DFT results

* Ca4HfNb3N8 (R-3m, No. 166), neutral N vacancy (next to 3 Ca and 3 Nb), 32-atom cell, from the pure elements: PBEsol ΔE_f 3.18 eV
* YPtSi (Pnma, No. 62), neutral interstitial Y, 24-atom cell, from the pure elements: HSE06 (remark: doubtful: it includes the strain energy of another functional's geometry) ΔE_f 4.94 eV
* TiTa2NbCo8 (Pmm2, No. 25), neutral Ti antisite on the Co site (site 4 of 4), 24-atom cell, from the pure elements: r²SCAN+rVV10 (remark: doubtful: it includes the strain energy of another functional's geometry) ΔE_f -0.11 eV
* GaAl3P2As2 (P3m1, No. 156), neutral Al antisite on the P site (next to 4 Al), 32-atom cell, from the pure elements: LDA (remark: doubtful: it includes the strain energy of another functional's geometry) ΔE_f 3.71 eV